Computed values

## interstitial F at the coincidence interface of Al-terminated θ-CuAl2(001) with O-terminated α-quartz SiO2(0001), one solute per 1.08 nm² of interface, lattice-matched at 3:5 surface cells with a 15° twist, mismatch strain of 3.5% and -0.4% taken up by SiO₂
r2SCAN results
remark: not checked against measurements; an idealized interface, with no sites tried inside the SiO2; the partner has distorted; the conductor would break within itself first; the fracture surfaces are metastable; the bare oxygen-rich face may have a lower form
free-surface segregation energy from an interstitial site in bulk CuAl₂ (negative if bound), solute on the CuAl₂ fracture surface: -1.45 eV